Mg2Pt4Ga3 (No. 64) by r2SCAN => Fermi-level DOS projected onto Pt 5d orbitals (per eV per Pt atom) 0.21, Fermi-level DOS projected onto Ga 4s orbitals (per eV per Ga atom) 0.073, Fermi-level DOS projected onto Ga 4p orbitals (per eV per Ga atom) 0.36
Sm3Os (No. 62) by r2SCAN => average Bader volume of Sm 25.7 Å³, average Bader volume of Os 36.0 Å³
Hf2MoAl (No. 225) by r2SCAN => density of states at the Fermi level with spin-orbit coupling 0.55 per eV per atom
PtCu4Zn4 (No. 139) by r2SCAN => volume per atom 12.8 Å3/atom